DFT results

* Ba2BeN2 [I4/mmm]: r²SCAN shear modulus 16 GPa, Young's modulus 45 GPa
* Mn3CoSi [No. 198]: r²SCAN shear modulus 87 GPa, Young's modulus 214 GPa
* Li2SrBr4 [No. 12]: r2SCAN+rVV10 shear modulus 5 GPa, Young's modulus 14 GPa
* LiCuIn2S4 [No. 82]: r2SCAN+rVV10 shear modulus 22 GPa, Young's modulus 58 GPa
* Pu3Cu2Si3 [No. 63]: r²SCAN shear modulus 53.7 GPa, Young's modulus 134 GPa
* 2H-CuAlO2 [No. 194]: r²SCAN shear modulus 89 GPa, Young's modulus 230 GPa
* Fe2Al9 [No. 14]: r²SCAN shear modulus 64 GPa, Young's modulus 159 GPa
* Chevrel-phase BaMo6S8: r²SCAN shear modulus 35 GPa, Young's modulus 88 GPa
* SrAu2Cd5 [No. 71]: r²SCAN shear modulus 16 GPa, Young's modulus 45 GPa
* La2Co2Ag [No. 65]: r²SCAN shear modulus 20 GPa, Young's modulus 54 GPa
* SrMnSnS4 [No. 43]: r2SCAN+rVV10 shear modulus 20 GPa, Young's modulus 52 GPa
* TlYS2 [R-3m]: r2SCAN+rVV10 shear modulus 30 GPa, Young's modulus 76 GPa